compound & space group & system & theory & remark & result \\
\hline
delafossite YCuO$_{2}$(10-10) slab & R-3m, #166 & 7.1 Å thick & DFT (PBEsol) & - & surface energy 1.99 J/m² \\
InSn2Te4 & I-42d & (110) surface, 7.4 Å film & r2SCAN meta-GGA & - & density of states within about 0.2 eV of the Fermi level 0.418 states/eV per atom \\
3R-niobium diselenide & R3m, #160 & Bi incorporated on the Se sublattice (site 1 of 2), 1 of 32 replaced & DFT-LDA & doubtful: it includes the strain energy of another functional's geometry & substitution energy 1.40 eV \\
monoclinic As1 P1 Ta2 & Cm, #8 & - & BLYP & doubtful: it includes the strain energy of another functional's geometry & formation energy -0.54 eV per atom \\